Simulation summary

Within ωB97M-V//ωB97X-D3(BJ), the gas-phase ligand exchange TaH3Cp2 + Zn(C2H5)2 → TaH2(C2H5)Cp2 + ZnH(C2H5) (remark: not checked against measurements) is found to have a 298 K reaction enthalpy of 38.9 kJ/mol, a ΔG<sub>rxn</sub> (100 °C, 1 bar) of 45.9 kJ/mol, a ΔG<sub>rxn</sub> (200 °C, 1 bar) of 46.9 kJ/mol, a ΔG<sub>rxn</sub> (300 °C, 1 bar) of 47.6 kJ/mol and a ΔG<sub>rxn</sub> (400 °C, 1 bar) of 48.3 kJ/mol. Within harmonic transition-state theory on RPBE//rev-vdW-DF2, Si<sub>2</sub>H<sub>6</sub>* → 2 SiH<sub>3</sub>* on Ni-precovered, Si-terminated NiSi<sub>2</sub>(111) (15.6 Ni nm⁻²) (1.15 nm² cell) (remark: the surface itself rearranges; an adsorbate has partly split) is found to have a decadic logarithm of the forward rate coefficient in s⁻¹ at 200 °C of 9.1, a decadic logarithm of the forward rate coefficient in s⁻¹ at 300 °C of 9.9 and a decadic logarithm of the forward rate coefficient in s⁻¹ at 400 °C of 10.5. Within DFT-PBEsol, wurtzite GaN with Ca on 25% of the cation sites and Nb on 12.5% of the cation sites (stress-free, one quasi-random Ga30Ca12Nb6N48 cell) (remark: not checked against measurements; functionals disagree widely) is found to have a thickness coupling coefficient kt² of 0.9 %. A substitutional Ni impurity at the B site in BN (F-43m, #216) (charge +1, spin 1, about Cs symmetry, nucleus: B with 4 N at 1.53 to 1.57 Å, 2.61 Å from the atom with the most spin, mean of 2 alike) was studied in DD-PBE0 on HSE06 geometries, where its isotropic ¹¹B hyperfine coupling constant equals -2.13 MHz, its A<sub>dip</sub>(¹¹B) (A∥ = A<sub>iso</sub> + 2A_dip) equals 1.39 MHz, its ¹¹B quadrupolar coupling constant C<sub>Q</sub> equals -0.26 MHz and its net spin within the atom's Voronoi cell equals 0.003 electrons. Be on Al's site next to Mg on Al's site in wurtzite AlN (P63mc) (charge -1, spin 1/2, about Cs symmetry, nucleus: N with 1 Be at 1.83 Å, 2 Al at 1.90 Å and 1 Mg at 2.20 Å, with the most spin) was studied in DFT-HSE06, where its nitrogen-14 hyperfine interaction tensor eigenvalue closest to zero equals -12.2 MHz, its intermediate-magnitude principal value of the ¹⁴N hyperfine tensor equals -12.4 MHz, its largest-magnitude principal value of the ¹⁴N hyperfine tensor equals 83.2 MHz and its core-polarization correction to the ¹⁴N Fermi-contact hyperfine coupling equals -31.6 MHz. Within RPBE//r²SCAN+rVV10, the reaction O-Ti(NEtMe)3* + H2O → O-Ti(NEtMe)2(OH)* + HNEtMe (co-reactant's ligand exchange; following O-H* + Ti(NEtMe)4 → O-Ti(NEtMe)3* + HNEtMe; the grafted Ti is bonded to one O of the surface) on hydroxylated anatase TiO2(001), with 4.7 terminal OH per nm² (1.28 nm² cell) (remark: not checked against measurements; the starting surface has a lower form) is found to have a reactant adsorption energy (negative if bound) of 0.21 eV, a reaction energy ΔE, separated reactants → separated products of -1.03 eV, an E(adsorbed products) − E(separated reactants), before desorption of -0.26 eV and a desorption energy of the gaseous product of -0.76 eV. Within PBEsol on HSE06 geometries, a substitutional In impurity at the Ga site paired with a substitutional Mn impurity at the Ga site in wurtzite GaN (P6<sub>3</sub>mc, #186) (charge -1, spin 5/2, about Cs symmetry, nucleus: Mn with 4 N at 2.06 to 2.07 Å, part of the defect and with the most spin) (remark: not checked against measurements) is found to have a manganese-55 quadrupolar coupling constant of -7.08 MHz. Within DD-r²SCAN, a vacancy on the Ga sublattice paired with H at an interstitial site in monoclinic Ga<sub>2</sub>O<sub>3</sub> (on the Ga site with 4 O neighbours at a mean 1.84 Å, net spin 2 μB at charge 0 and 1 μB at charge -1, in a metastable form at charge 0) (remark: one charge is never the lowest (negative U); the spin is unsure; the carrier changes its orbital on the way; the host also self-traps holes; such barriers missed their lab check, and real ones can be far lower) is found to have a Marcus barrier for valence-band hole capture by the -1 charge state of 0.02 eV. Ta substituting for Cu at the Σ5 (310)[001] symmetric tilt grain boundary in θ-CuAl2 (1.1 solute atoms per nm²) was studied in DFT-r2SCAN (remark: not checked against measurements; may include another fault beside the boundary; a lower, rearranged form isn't counted), where its segregation energy from the same sort of site in bulk CuAl<sub>2</sub> (negative if bound) at the most stable site equals -0.64 eV. the intermediate in the aqueous cleavage of the Si-Ge bond of SiH(GeH3)2-GeH3 (a cluster model of SiGe) by water (helped by NH3) (3 further explicit waters, etchant at 1 mol/L, direct path with no adduct; at this point: with the bond broken and a new group on the center) was studied in B3LYP-D4/C-PCM, where its r(Si–Ge_leaving) equals 4.324 Å, its new Si–O bond length equals 1.668 Å and its angle between the newly formed bond and the leaving-group bond equals 42 °. A substitutional Au impurity at the Hf site in ordered Hf<sub>0.5</sub>Zr<sub>0.5</sub>O<sub>2</sub> (Pc, #7) (polar orthorhombic phase, Hf and Zr in alternate (001) planes, charge 0, spin 1/2, about C1 symmetry, nucleus: O with 2 Zr at 2.06 to 2.13 Å and 1 Au at 2.20 Å, with the most spin) was studied in DFT-HSE06, where its oxygen-17 hyperfine interaction tensor eigenvalue closest to zero equals 3.75 MHz, its ¹⁷O principal hyperfine coupling constant (middle by magnitude) equals 4.73 MHz, its ¹⁷O A-tensor eigenvalue of largest magnitude equals -217 MHz and its core contribution to the ¹⁷O Fermi contact term equals 63.6 MHz. Within DFT-r2SCAN, Ar at the Σ13 (431)[-111] symmetric tilt grain boundary in bcc Mo (most stable interstitial site, one solute atom per 1.01 nm²) (remark: this method missed its lab check) is found to have an E<sub>seg</sub> relative to a substitutional site in bulk Mo (negative if bound) of -0.47 eV. Within DFT-r2SCAN, a substitutional Cl impurity at the O site paired with a substitutional Ge impurity at the Al site in sapphire (Al<sub>2</sub>O<sub>3</sub>) (in its lowest form at each charge) (remark: not checked against measurements) is found to have a charge-state -1 relaxation volume, Fermi level pinned to the valence band edge of 25.4 Å³ and a V<sub>rel</sub> (q = -1, E<sub>F</sub> = CBM) of 17.5 Å³. The band of the rock of CH3 bonded to Si (the highest in wavenumber of 3 such; 3 modes per cell) at the reacting site before the step O-SiMe3* + SiCl4 → O-SiCl3* + SiMe3Cl (earlier: SiMe3(NMe2) binds at O-H and loses NMe2 as HNMe2) on α-cristobalite SiO<sub>2</sub>(101) surface with 4.9 single silanol groups per nm² (1.6 nm² cell) was studied in HSE06-D3(BJ) (remark: not checked against measurements), where its absolute IR intensity A per cell (E-field perpendicular to the surface) equals 20 km/mol. Within harmonic transition-state theory on RPBE//rev-vdW-DF2, HCl* decomposition into Cl* + H* on aluminum/rhodium-terminated RhAl(110) with 6.9 Cl per nm² already adsorbed (1.01 nm² cell) (remark: an adsorbed state may be short-lived; the reactant is unbound in this method, so this means little) is found to have a decadic logarithm of the forward rate coefficient in s⁻¹ at 200 °C of 9.4, a decadic logarithm of the forward rate coefficient in s⁻¹ at 300 °C of 10.1 and a decadic logarithm of the forward rate coefficient in s⁻¹ at 400 °C of 10.6. Within DFT-HSE06, self-trapped holes (a peroxide at charge +2) in amorphous InGaZnO4 (cooled at 3 K/ps) (on atoms within a few Å of an O site at the top of the valence band, originally bonded to Ga at 1.86 Å, Zn at 2.01 Å, Ga at 2.08 Å, Zn at 2.16 Å) (remark: a learned potential made the glass; not checked against measurements, and a related check on crystals missed; a single hole may be bound too weakly; one site in one model; includes a lasting rearrangement of the glass) is found to have a transition level ε(2+/1+) measured down from the CBM of 1.19 eV and a transition level ε(2+/1+) measured from the VBM of 1.37 eV. Within rev-vdW-DF2//r²SCAN+rVV10, NH2 adsorbed on InP(100)-(2×2), ending in P dimers with one H each (coverage 0.72 per nm², intact) (remark: not checked against measurements; a self-trapped state could be lower; the gap nearly closes, so it's sensitive to the cell and method; at best metastable, as a reacted form is lower in r2SCAN+rVV10) is found to have an adsorption energy, negative when adsorption is favourable of -1.86 eV. the elementary reaction ZrCl<sub>4</sub>(ads) + AlI<sub>2</sub>(ads) → AlClI<sub>2</sub>(ads) + ZrCl<sub>3</sub>(ads) on the Al-terminated (110) surface of ZrAl<sub>3</sub> (D0_23) was studied in r²SCAN+rVV10//rev-vdW-DF2 (remark: the same calculation in rev-vdW-DF2 missed its lab check; close to its periodic image, so may depend on the cell's size), where its energy barrier measured from the isolated adsorbed reactants equals 1.22 eV. Within optB86b-vdW, an antiparallel bilayer of GaSe-type InTe midway between AbbA BaaB and AbbA CbbC stacking (sites lettered from the bottom, anions in capitals) (remark: not checked against measurements; sensitive to the choice of valence shells) is found to have an E<sub>rel</sub> vs. AbbA BaaB stacking of 20.69 meV per unit cell and an interlayer spacing d (between the facing atomic planes) of 3.399 Å. Within LAK on r²SCAN geometries, an O atom (bonded to 2 In and 1 Ga at 1.80 to 2.29 Å) in amorphous In-Ga-O with In:Ga = 1:2 (defect-free, quenched sample 6) (remark: such values missed their lab check; a learned potential made the glass) is found to have a ¹⁷O quadrupole coupling C_Q (eQV_zz/h) of -4.00 MHz. Within r²SCAN with HSE06 band edges, a substitutional C impurity at the In site in ordered In<sub>0.5</sub>Al<sub>0.5</sub>P (P-4m2, #115) (remark: this method missed its lab check) is found to have a transition level ε(1+/0) measured from the VBM of 1.27 eV, a transition level ε(1+/0) measured down from the CBM of 1.00 eV, a transition level ε(0/1−) measured from the VBM of 1.56 eV and a transition level ε(0/1−) measured down from the CBM of 0.71 eV. The band of the antisymmetric Mo-N stretch of N bonded to C and Mo (mixed with the C-N stretch of N bonded to C and Mo; rock of CH3 bonded to C; one mode per cell) at the reacting site after the step Si-H* + Mo(NtBu)2(NMe2)2 → Si-Mo(NtBu)2(NMe2)* + HNMe2 on H–Si(100)(2×1) with one Si–H bond per dimer atom (1.2 nm² cell) was studied in r²SCAN+rVV10 (remark: the product may have lower forms), where its ⟨d⟩ of the stretching bonds equals 1.755 Å, its longitudinal interatomic force constant (Cartesian IFC) of the bond equals 36.9 eV/Å² and its proportion of the band due to the named motion equals 45 %. An O atom (bonded to 1 In and 2 Ga; 2.84 Å from the defect) at interstitial H (charge -1; as H on metal; nearest metals Ga at 1.6 Å, Zn at 2.2 Å, Zn at 2.6 Å, Ga at 3.1 Å and Ga at 3.2 Å) in amorphous mixed oxide of indium, gallium and zinc in the atomic proportions 1:2:1 was studied in LAK on r²SCAN geometries (remark: such values missed their lab check; a learned potential made the glass; usually not the lowest form at this charge; includes a lasting rearrangement of the glass), where its ¹⁷O quadrupole coupling C_Q (eQV_zz/h) equals 4.60 MHz. the reaction AlClI2* → AlClI* + I* on Al-terminated NiAl(100) was studied in r²SCAN+rVV10//rev-vdW-DF2 (remark: the same calculation in rev-vdW-DF2 missed its lab check; no saddle, as the path falls straight to the products; the top lies below the separated reactants or products), where its ΔE<sub>max</sub> of the proposed path vs. adsorbed reactant equals -0.06 eV and its E<sub>a</sub>,app along the proposed path (gas-phase reactant as reference) equals -3.26 eV.